* α-Ge, nitrogen-vacancy complex, at the measured lattice, charge 0, spin 1/2, about Cs symmetry, nucleus: Ge with 4 Ge at 2.44 to 2.48 Å, 5.86 Å from the atom with the most spin, mean of 2 alike: HSE06 (remark: probably depends on the cell's size; sensitive to the k-mesh; rough, as it's sensitive to the k-mesh; the isotropic part lacks core polarization) isotropic ⁷³Ge hyperfine coupling a -10.8 MHz, axial ⁷³Ge hyperfine coupling b (A∥ = a + 2b) -2.28 MHz